Calculated properties

Formula  Symmetry  Theory  Result
Bi2Te2O7  C2/m  r2SCAN meta-GGA  single-crystal elastic constant C44 12.3 GPa; single-crystal elastic constant C55 49.5 GPa; single-crystal elastic constant C66 9.0 GPa; single-crystal elastic constant C15 18.7 GPa; single-crystal elastic constant C25 0.5 GPa; single-crystal elastic constant C35 18.1 GPa
BaYAgO3  P21/m  r2SCAN meta-GGA  single-crystal elastic constant C44 11.8 GPa; single-crystal elastic constant C55 11.9 GPa; single-crystal elastic constant C66 28.5 GPa; single-crystal elastic constant C15 7.8 GPa; single-crystal elastic constant C25 1.0 GPa; single-crystal elastic constant C35 -2.6 GPa
Ag2CuAsO4  P1  r2SCAN meta-GGA  single-crystal elastic constant C44 26.1 GPa; single-crystal elastic constant C55 37.2 GPa; single-crystal elastic constant C66 23.7 GPa; single-crystal elastic constant C14 -11.9 GPa; single-crystal elastic constant C15 -11.3 GPa; single-crystal elastic constant C16 3.1 GPa
Rb2H7P3O9  P-1  r2SCAN meta-GGA  single-crystal elastic constant C45 1.8 GPa; single-crystal elastic constant C46 -0.3 GPa; single-crystal elastic constant C56 2.2 GPa
PbP7  P2_1/c  r2SCAN meta-GGA  single-crystal elastic constant C11 150 GPa; single-crystal elastic constant C12 7.8 GPa; single-crystal elastic constant C13 10.4 GPa; single-crystal elastic constant C22 54.1 GPa; single-crystal elastic constant C23 16.1 GPa; single-crystal elastic constant C33 55.1 GPa
MgNiRhAl  F-43m  r2SCAN meta-GGA  single-crystal elastic constant C11 192 GPa; single-crystal elastic constant C12 135 GPa; single-crystal elastic constant C44 101 GPa
NaAgZr2F11  P-1  r2SCAN meta-GGA  single-crystal elastic constant C11 30.5 GPa; single-crystal elastic constant C12 17.5 GPa; single-crystal elastic constant C13 20.4 GPa; single-crystal elastic constant C22 46.6 GPa; single-crystal elastic constant C23 33.0 GPa; single-crystal elastic constant C33 118 GPa
SrP2O6  P21/c  r2SCAN meta-GGA  single-crystal elastic constant C46 2.4 GPa